| crystal | space group | system | method | calculated bandgap [eV] |
|---|---|---|---|---|
| NbMo | - | (110)-oriented film, ~9 Å thick | vdW-DF-cx | 0.00 |
| Ni8CuAg5 | Amm2 | - | PBEsol+DMFT | 0.00 |
| Ti4Al3 | P63/m | (0001) surface, 4.5 Å film | DFT-r2SCAN | 0.00 |
| CuCo2As2O8 | P-1 | (001) slab, film thickness 6.2 Å | r²SCAN+rVV10 | 0.37 |
| NbIrIn | P-62m | (10-10) slab, film thickness 13.3 Å | DFT-HSE06 | 0.00 |
| VNi2Ga | I4/mmm | (100) slab, film thickness 3.9 Å | DFT-HSE06 | 0.00 |
| LaZrCu | Cmcm | (100) slab, film thickness 10.1 Å | r²SCAN+SOC | 0.00 |
| PdNiIn3 | P-3m1 | (10-10) surface, 7.7 Å film | HSEsol | 0.00 |
| HfZrPt2GaBi | I-4 | - | DD-RSH-CAM | 1.02 |
| Co3PdNi2 | P3m1 | - | DFT-r2SCAN | 0.00 |
| Pb3SnS4 | P21/m | (010) slab, film thickness 6.2 Å | DFT-HSE06 | 1.21 |
| Nb2CN | Cmc21 | (110) slab, film thickness 8.2 Å | HSE12s | 0.00 |
| Ca2CdO3 | P-3m1 | (10-10) slab, film thickness 8.8 Å | DFT-HSE06 | 1.75 |
| RuIrPd | P3m1 | - | DFT-HSE06 | 0.00 |
| Rh2Ga2Ge | P-3m1 | - | DFT-HSE06 | 0.00 |
| LaNi2Al5 | Immm | (010) slab, film thickness 17.5 Å | DFT-HSE06 | 0.00 |